Calculated properties

Task: estimate the r2SCAN meta-GGA result for an O atom (bonded to 1 In and 2 Zn; 3.86 Å from the defect) at an O vacancy holding one H (charge +1; as H on metal; the missing O was bonded to 1 In, 1 Ga and 1 Zn; nearest metals In at 2.1 Å, Zn at 2.4 Å, Ga at 3.3 Å, In at 3.5 Å and Zn at 3.7 Å) in low-density amorphous InGaZnO4 (5.24 g/cm³) (remark: such values missed their lab check; a learned potential made the glass; includes a lasting rearrangement of the glass).
Answer: ¹⁷O quadrupolar coupling constant C_Q 2.57 MHz and EFG asymmetry parameter η 0.59